According to transition-state theory on rev-vdW-DF2//r2SCAN+rVV10, the reaction Ru(EtCp)2 → Ru(EtCp)* + EtCp* (Ru(EtCp)2 = bis(ethylcyclopentadienyl)ruthenium) at a full inhibitor layer of butanethiol (bound by BuSH → C4H9* + S* + ½ H2; 2.7 per nm²) on W(110) (clean surface) (1.48 nm² cell, gas at 10 Pa) (remark: not checked against measurements; a structure isn't fully relaxed; from a constrained structure, not a true saddle; the final products' energy is unknown; the inhibitors move aside, over an unknown barrier; with estimated vibrations) has a log10 of the net rate per site in s⁻¹ at 150 °C, for this reaction in the absence of competing ones of -39.3, a log10 of the net rate per site in s⁻¹ at 250 °C, for this reaction in the absence of competing ones of -32.1 and a log10 of the net rate per site in s⁻¹ at 350 °C, for this reaction in the absence of competing ones of -27.2.

According to r2SCAN+rVV10, the 6-cation-layer free-standing (101̄0) slab of hexagonal wurtzite GaN (P63mc) (2×1 cell, with 3 HF taken up on each face per 33 Å² cell) (remark: not checked against measurements) has a cation layer 1–2 spacing change vs. bulk (layer 1 at surface, avg. of both sides) of -0.2 %, a cation layer 2–3 spacing change vs. bulk (layer 1 at surface, avg. of both sides) of -0.1 % and a cation layer 3–4 spacing change vs. bulk (layer 1 at surface, avg. of both sides) of -0.1 %.

At the LAK on r2SCAN geometries level, the 108 O atoms in indium gallium oxide (amorphous, 3 In per 1 Ga) (defect-free, quenched sample 3) (remark: such values missed their lab check; a learned potential made the glass) shows an all-site mean magnitude of C_Q (e²qQ/h) for ¹⁷O of 3.27 MHz, a magnitude of the ¹⁷O quadrupole coupling constant C_Q averaged over the 52 atoms with 3 metal nearest neighbors of 4.28 MHz and a magnitude of the ¹⁷O quadrupole coupling constant C_Q averaged over the 56 atoms with 4 metal nearest neighbors of 2.33 MHz.

At the HSE level, wurtzite Ga0.75Sc0.25N with O on 6.25% of the anion sites and compensating vacancies on 2.08% of the cation sites (stress-free, one quasi-random Ga35Sc12N45O3 cell) (remark: not checked against measurements) shows a static relative permittivity εr normal to c at constant strain of 9.80 and a c-axis static dielectric constant, strain-clamped of 12.41.

At the r2SCAN ΔSCF on r2SCAN+rVV10 geometries level, a surface N atom (bonded to 2 H and Si, and to Hf of the adsorbate; donating an H bond to N; 0.1 Å above the adsorbate-free surface's top heavy atom; one of 2 alike) beside the adsorbed product of the step N-HfCl(NH2)2* + NH3 → N-Hf(NH2)3* + HCl (earlier: HfCl4 binds at N-H and loses Cl as HCl, then NH3 replaces the grafted group's Cl with NH2, releasing HCl (twice)) on β-Si₃N₄(0001) slab terminated by 6.0 NH₂ and 6.0 NH per square nanometer of surface (coverage 0.67 per nm²) (remark: its lab check passed, but had no case like this; the product may have lower forms) shows a BE(N 1s) relative to E_vac of the surface prior to adsorption (single-line experimental calibration) of 402.44 eV, a N 1s binding energy shift relative to the substrate peak of 2.02 eV, an initial-state part of BE(N 1s) − BE(substrate N 1s) of 1.26 eV and a final-state term of ΔEB(N 1s) relative to the substrate peak of 0.76 eV.

At the HSE06 on r2SCAN geometries level, a Zn atom (bonded to 4 O at 1.88 to 1.99 Å) in gallium zinc oxide (amorphous, 2 Ga per 1 Zn) (defect-free, quenched sample 1) (remark: such values missed their lab check; a learned potential made the glass) shows a QCC C_Q for Zn-67 of 14.5 MHz.

According to RPBE//rev-vdW-DF2, the reaction Ru(dmpd)* → Ru(CH3C(CH2)CHC(CH2)CH2)* + H* on Ru(10-15) (dmpd: 2,4-dimethylpentadienyl) has a barrier height from the adsorbed reactant to the transition state of 0.79 eV.

At the r²SCAN level, an In atom (neighbours O at 2.06, 2.11, 2.15, 2.22 and 2.25 Å; nearest metal Zn at 3.21 Å) in amorphous In-Ga-Zn oxide (In:Ga:Zn = 3:1:2) (defect-free, quenched sample 5) (remark: not checked against measurements; a learned potential made the glass) shows an initial-state In 1s core-level shift (CLS) from the mean In binding energy in the defect-free film of 0.20 eV.